WV4 (I4/m) by EV93 => DOS within ~0.4 eV of E_F 1.390 states/eV per atom
orthorhombic SnGa2Al2Ca2Ge (Cmm2, #35), 2/2 SL by vdW-DF2 => DOS within ~0.4 eV of E_F 0.481 states/eV per atom
BaTaO3 (Pm-3m) by BEEF-vdW => DOS within ~0.4 eV of E_F 0.253 states/eV per atom
rock-salt indium phosphide (Fm-3m, #225) by DFT (LDA) => DOS within ~0.4 eV of E_F 0.493 states/eV per atom, polycrystalline shear modulus in the Voigt-Reuss-Hill approximation 40.67 GPa, Hill-averaged Young's modulus 105.1 GPa, elastic stiffness constant C11 172.5 GPa, elastic stiffness constant C12 40.35 GPa, elastic stiffness constant C44 29.07 GPa; vs observed: InP (F-43m): shear modulus = 34 GPa, Young's modulus = 86 GPa
TiWRu6Al4 (Pmmm), 1 + 1 superlattice by MS-B86bl => DOS within ~0.4 eV of E_F 0.472 states/eV per atom
cubic Nb3S (Pm-3n, #223) by DFT-PBEsol => DOS within ~0.4 eV of E_F 0.549 states/eV per atom
orthorhombic AuAg (Pmma, #51), 3/3 SL by DFT (LDA) (remark: doubtful: the k-mesh, or the interpolation on it, may be too coarse) => DOS within ~0.4 eV of E_F 0.280 states/eV per atom
NiPtAl4 (Pmmn), 2 + 2 superlattice by SCAN+rVV10 => DOS within ~0.4 eV of E_F 0.391 states/eV per atom
orthorhombic RhIrV2 (Cmmm, #65), 1/1 SL by DFT-PBEsol => DOS within ~0.4 eV of E_F 0.823 states/eV per atom, polycrystalline shear modulus in the Voigt-Reuss-Hill approximation 110.7 GPa, Hill-averaged Young's modulus 293.1 GPa, Voigt-Reuss-Hill Poisson ratio ν_VRH 0.324, speed of sound (longitudinal, polycrystalline) 5.848 km s⁻¹, aggregate shear-wave velocity V_S 2.985 km s⁻¹
rhombohedral AlZn2Ca4 (R-3m, #166) by DFT (r2SCAN) => DOS within ~0.4 eV of E_F 0.629 states/eV per atom
monoclinic Cu2PtAg (P2/m, #10), 1/1 SL by rSCAN => DOS within ~0.4 eV of E_F 0.340 states/eV per atom
tetragonal GaInAl2Mn4 (P4/mmm, #123), 2/2 SL by DFT-PBEsol => DOS within ~0.4 eV of E_F 0.581 states/eV per atom, spin polarisation near the Fermi level -38.76 %, largest atomic spin magnetic moment 2.576 μB, magnetocrystalline anisotropy K per atom (K > 0 for an easy axis) 0.175 meV per atom, volumetric magnetocrystalline anisotropy K_mc (positive for easy axis, negative for easy plane) 2.055 MJ/m³, orbital magnetic moment μ_L of the most magnetic species 0.024 μB
orthorhombic Rh3RuZr4 (Amm2, #38) by DFT (r2SCAN) => DOS within ~0.4 eV of E_F 0.455 states/eV per atom
YLuTa2N4 (P-6m2), 2 + 2 superlattice by DFT (r2SCAN) => DOS within ~0.4 eV of E_F 0.031 states/eV per atom
tetragonal PdFeLaSb2 (P4/nmm, #129) by LAK => DOS within ~0.4 eV of E_F 0.759 states/eV per atom
hexagonal BiSn2Cu4Sb (P-6m2, #187), 2/2 SL by DFT (r2SCAN) => DOS within ~0.4 eV of E_F 0.352 states/eV per atom
hexagonal GaCuZr (P63/mmc, #194) by hybrid DFT (HSE06) => DOS within ~0.4 eV of E_F 0.537 states/eV per atom
orthorhombic Rh3RuZr2Hf2 (Amm2, #38), 1/1 SL by DFT-PBEsol => DOS within ~0.4 eV of E_F 0.486 states/eV per atom
ZrMoMgC (P63mc) by OFR2 => DOS within ~0.4 eV of E_F 0.724 states/eV per atom
hexagonal BiInMnHf6 (P-6, #174) by DFT (LDA) => DOS within ~0.4 eV of E_F 0.961 states/eV per atom
tetragonal Ru2CaSiGe (I4mm, #107) by hybrid DFT (HSE06) => DOS within ~0.4 eV of E_F 0.262 states/eV per atom
hexagonal Ir2Ru3Cu3 (P-6m2, #187), 1/1 SL by DFT-PBEsol => DOS within ~0.4 eV of E_F 1.197 states/eV per atom
YLuGe2 (Pmma), 1 + 1 superlattice by N12 => DOS within ~0.4 eV of E_F 0.466 states/eV per atom
Heusler FeCo2Ge (Fm-3m) by DFT-PBEsol => DOS within ~0.4 eV of E_F 1.142 states/eV per atom, spin polarisation near the Fermi level -66.67 %, polycrystalline shear modulus in the Voigt-Reuss-Hill approximation 70.33 GPa, Hill-averaged Young's modulus 189.6 GPa, elastic stiffness constant C11 248.2 GPa, elastic stiffness constant C12 188.1 GPa